Simulation summary

Q: What does r²SCAN+rVV10 give for the reaction HF(g) → HF(surface, split or whole) on initially bare 4H-SiC(11-20) after adsorption of 11.2 HF per nm² (in-plane supercell area: 1.07 nm2) (remark: this method missed its lab check on metals; a rebuilt layer, which a real surface needn't reach)?
A: The mean reaction energy (from zero up to this coverage) is -3.17 eV and the mean reaction energy (from 7.5 per nm² up to this coverage) is -1.32 eV.

Task: estimate the harmonic transition-state theory on optB88-vdW//rev-vdW-DF2 result for the reaction CH3N* → CH2N* + H* on Ni/Si-terminated NiSi(010) (axes b < a < c) (remark: the same calculation in rev-vdW-DF2 missed its lab check on barriers; the barrier may be too low, as DFT didn't follow the whole path).
Answer: log10 of the forward rate constant in s⁻¹ (200 °C) 0.3, log10 of the forward rate constant in s⁻¹ (300 °C) 2.4, log10 of the forward rate constant in s⁻¹ (400 °C) 4.0 and log10 of the backward rate constant in s⁻¹ (300 °C, per site at unit coverages) 6.4

Task: estimate the DFT-HSE06 result for H in an interstitial position paired with a B-site vacancy in zinc-blende BN (charge -1, spin 1/2, about Cs symmetry, nucleus: B with 4 N at 1.49 to 1.60 Å, 3.06 Å from the atom with the most spin, mean of 2 alike).
Answer: quadrupole coupling eQVzz/h of ¹¹B -1.10 MHz, field-gradient asymmetry η 0.11, net spin on the atom (in its Voronoi cell) -0.002 electrons, net s spin on the atom (in its PAW sphere) -0.001 electrons and net p spin on the atom (in its PAW sphere) -0.002 electrons

Task: estimate the harmonic transition-state theory on rev-vdW-DF2 result for the dissociation of adsorbed N$_2$H$_4$ to adsorbed NH$_2$NH and H on Ir(211) with 1.6 preadsorbed acetylacetonate ligands per nm² (1.82 nm² cell, acac: acetylacetonate) (remark: this method missed its lab check on clean surfaces' barriers; the layer rearranges into a higher form than its reference, and a lower one may exist; the layer has a lower arrangement that the search missed; the layer rearranges into a lower form than its reference; the search may have missed a lower arrangement of the layer).
Answer: log10 of the forward rate constant in s⁻¹ (200 °C) 7.0, log10 of the forward rate constant in s⁻¹ (300 °C) 8.1, log10 of the forward rate constant in s⁻¹ (400 °C) 8.9 and log10 of the backward rate constant in s⁻¹ (300 °C, per site at unit coverages) 3.9

Q: What does DFT-r2SCAN give for an O atom (bonded to 1 In and 2 Ga; 3.50 Å from the defect) at interstitial H (charge +1; as a hydroxyl; nearest metals Ga at 2.4 Å, In at 2.6 Å, Ga at 2.7 Å, In at 2.7 Å and Ga at 2.8 Å) in amorphous ternary oxide containing indium and gallium in a mole ratio of 2 to 1 (remark: such values missed their lab check; a learned potential made the glass)?
A: The quadrupole coupling C_Q of ¹⁷O is 3.79 MHz and the field-gradient asymmetry η is 0.69.

Q: What does r²SCAN with semicore states give for an O atom (bonded to 2 Ga and 1 Zn at 1.83 to 1.98 Å) in amorphous ternary oxide containing gallium and zinc in a mole ratio of 5 to 1 (pristine structure from quench run 5) (remark: such values missed their lab check; a learned potential made the glass)?
A: The quadrupole coupling C_Q of ¹⁷O is 5.49 MHz.

Q: What does r²SCAN with HSE06 band edges give for interstitial Ag in rutile MgF2 (space group P42/mnm) (in the growth that favours it most, with chemical potentials relative to the elements of 0 eV for Ag) (remark: a lower state may be missing; the guest may have taken a host atom's site; not checked against measurements)?
A: The formation energy with Fermi level at valence band top (charge +1) is -0.68 eV, the formation energy with Fermi level at valence band top (charge -1) is 13.84 eV and the formation energy with Fermi level in mid gap is 4.06 eV.

Q: What does LAK ΔSCF on r²SCAN geometries give for an O atom (bonded to 1 W at 1.94 Å and 2 Zr at 2.13 to 2.18 Å; 3.2 Å from the defect's centre; 2.0 Å into the orthorhombic Hf0.5Zr0.5O2 from the electrode's outer plane that the polarization points towards) at interstitial N (in the electrode's outer plane that the polarization points towards) in a stack of o-phase Hf$_{0.5}$Zr$_{0.5}$O$_2$ with W(001) top and bottom electrodes and 6.0 added O per nm² (remark: atoms' shifts narrowly missed their lab check; one small model of the interface; the stack has a lower, rebuilt form; atoms move off their sites)?
A: The core-level O 1s binding-energy shift (relative to the same atom without the defect) is 0.19 eV.

Q: What does DFT-r2SCAN give for vacancy-assisted Cr migration in N1 V2 (space group P-31m) (occupying the V lattice site, associated with a missing V atom) (remark: this method missed its lab check)?
A: The activation energy of diffusion at a fixed vacancy concentration is 2.25 eV.

Task: estimate the DFT-r2SCAN result for an In atom (bonded to 5 O; 3.36 Å from the defect) at an O vacancy (charge 0; the missing O was bonded to 3 Ga; nearest metals Ga at 1.5 Å, Ga at 1.6 Å, Ga at 2.4 Å, In at 3.4 Å and Ga at 3.4 Å) in amorphous ternary oxide containing indium and gallium in a mole ratio of 1 to 1 (remark: not checked against measurements; a learned potential made the glass; with the core hole its sign may differ).
Answer: initial-state In 1s binding-energy shift (relative to its element's mean in the defect-free film) 0.15 eV and initial-state In 1s binding-energy shift (relative to the same atom without the defect) 0.00 eV

Q: What does PBEsol on HSE06 geometries give for substitutional Ga on the Al site paired with substitutional C on the Al site in alpha-Al$_2$O$_3$ (charge +2, spin 1/2, about C1 symmetry, nucleus: Al with 5 O at 1.80 to 1.94 Å, 1.88 Å from the atom with the most spin) (remark: the isotropic part lacks core polarization)?
A: The isotropic ²⁷Al hyperfine coupling a is -14.9 MHz and the axial ²⁷Al hyperfine coupling b (A∥ = a + 2b) is 0.80 MHz.

Q: What does r²SCAN+rVV10 give for the reaction O-H* + Zr(NEtMe)4 → O-Zr(NEtMe)3* + HNEtMe (first ligand exchange) on hydroxylated hexagonal La2O3(0001), with 10.0 OH per nm² (1.20 nm² cell) (remark: crowded by its periodic images)?
A: The H-N distance at the transition state (a bond that the reaction forms) is 1.34 Å, the Zr-O distance at the transition state (a bond that the reaction forms) is 2.23 Å, the O-H distance at the transition state (a bond that the reaction breaks) is 1.16 Å, the Zr-N distance at the transition state (a bond that the reaction breaks) is 2.46 Å and the lower bound on the transition state's imaginary frequency is 748 cm-1.

Task: estimate the binary-encounter-Bethe (BEB) theory on Hartree-Fock orbitals with an ωB97M-V threshold result for gaseous TiHF2 (name: difluorohydridotitanium) (remark: not checked against measurements).
Answer: total electron-impact ionization cross section at 10 eV 0.0178 Å², total electron-impact ionization cross section at 12 eV 0.115 Å² and total electron-impact ionization cross section at 15 eV 0.521 Å²

Q: What does harmonic transition-state theory on rev-vdW-DF2 give for the reaction CNC(CH3)NC* + O* → CNC(CH2)NC* + OH* on the Ni(111) surface (remark: this method missed its lab check on barriers)?
A: The log10 of the forward rate constant in s⁻¹ (200 °C, per site at unit coverages) is -1.0, the log10 of the forward rate constant in s⁻¹ (300 °C, per site at unit coverages) is 1.3, the log10 of the forward rate constant in s⁻¹ (400 °C, per site at unit coverages) is 2.9 and the log10 of the backward rate constant in s⁻¹ (300 °C, per site at unit coverages) is 8.4.

Task: estimate the DFT-r2SCAN result for an O atom (bonded to 4 Zn; 2.96 Å from the defect) at interstitial H (charge +1; as a hydroxyl; nearest metals Zn at 2.3 Å, Ga at 2.4 Å, Zn at 2.5 Å, Ga at 2.6 Å and Zn at 3.1 Å) in non-crystalline In–Ga–Zn oxide with [In]:[Ga]:[Zn] = 1:1:4 (remark: such values missed their lab check; a learned potential made the glass; includes a lasting rearrangement of the glass).
Answer: quadrupole coupling C_Q of ¹⁷O 2.23 MHz and field-gradient asymmetry η 0.73

Task: estimate the DFT-r2SCAN result for H interstitial at the Ga-core 30° Shockley partial dislocation in Ga1 P1 (space group F-43m) (Burgers vector 1/6⟨112⟩, line along ⟨110⟩, glide plane (111), core structure: glide set, with its core atoms paired along the line, one defect per 15.4 Å of line) (remark: not checked against measurements).
Answer: transition level above the bulk valence band (+1/-1, in the bulk) 1.03 eV